DFT results

CsNi3Ge2Si2 (space group R-3m)
functional: PBEsol
calculated density: 5.60 g/cm³
decomposition energy ΔEd (compound minus competing phases): 110 meV atom⁻¹
N(EF): 0.37 per eV per atom

Ba2In5As5 (space group Pnma)
functional: r2SCAN+rVV10
calculated density: 5.98 g/cm³
decomposition energy ΔEd (compound minus competing phases): -5 meV atom⁻¹
E_coh: 3.49 eV atom⁻¹

LiMnPd14S16 (space group C2)
functional: r2SCAN
calculated density: 6.09 g/cm³
decomposition energy ΔEd (compound minus competing phases): 44 meV atom⁻¹
E_coh: 3.93 eV atom⁻¹

pyrochlore Hg2Ta2O7
functional: r2SCAN
calculated density: 10.09 g/cm³
decomposition energy ΔEd (compound minus competing phases): -23 meV atom⁻¹
E_coh: 5.49 eV atom⁻¹

K2Na2TlHg2VS8 (space group P2)
functional: r2SCAN+rVV10
calculated density: 4.31 g/cm³
decomposition energy ΔEd (compound minus competing phases): 43 meV atom⁻¹
E_coh: 3.21 eV atom⁻¹

TiAl2Ge (space group I4/mmm)
functional: r2SCAN
calculated density: 4.68 g/cm³
decomposition energy ΔEd (compound minus competing phases): 26 meV atom⁻¹
E_coh: 4.32 eV atom⁻¹
N(EF): 0.44 per eV per atom

Ba4CuNiTi2O12 (space group Cm)
functional: r2SCAN
calculated density: 6.07 g/cm³
decomposition energy ΔEd (compound minus competing phases): 32 meV atom⁻¹
E_coh: 5.58 eV atom⁻¹

HfTe5 (space group Cmcm)
functional: r2SCAN+rVV10
calculated density: 6.72 g/cm³
decomposition energy ΔEd (compound minus competing phases): -13 meV atom⁻¹
E_coh: 3.70 eV atom⁻¹
N(EF): 0.04 per eV per atom
observed: density = 6.806 g/cm³ (298 K, pycnometry)

Hf6N2Po (space group P21212)
functional: r2SCAN
calculated density: 12.57 g/cm³
decomposition energy ΔEd (compound minus competing phases): 11 meV atom⁻¹
E_coh: 6.58 eV atom⁻¹
N(EF): 0.36 per eV per atom

K3BaSc4AsSe7 (space group Cm)
functional: r2SCAN
calculated density: 4.18 g/cm³
decomposition energy ΔEd (compound minus competing phases): 64 meV atom⁻¹
E_coh: 4.42 eV atom⁻¹

FeIrAl2 (space group Fm-3m)
functional: r2SCAN
calculated density: 9.87 g/cm³
decomposition energy ΔEd (compound minus competing phases): 40 meV atom⁻¹
E_coh: 5.38 eV atom⁻¹
N(EF): 0.57 per eV per atom

perovskite SrHfS3 (space group Pnma)
functional: r2SCAN
calculated density: 5.17 g/cm³
decomposition energy ΔEd (compound minus competing phases): 7 meV atom⁻¹
E_coh: 5.49 eV atom⁻¹